First-principles data

single Na atom on freestanding pristine graphene (adatom at its binding site) was studied in r²SCAN+rVV10 (remark: the spin state depends on the k-mesh), where its μ_Na (Hirshfeld) equals 0.00 μ_B and its total spin moment M_tot equals 0 μ_B.